Formula  Space group  System  Theory  Remark  Volume [Å³/atom]
Ga2AuRh4Fe  P4/mmm, tetragonal  +1.5% biaxial strain in the (001) plane  PET-OMat-S (machine-learned potential)  doubtful: it relaxed to a cell whose proportions differ from the given one's by over 8%  14.5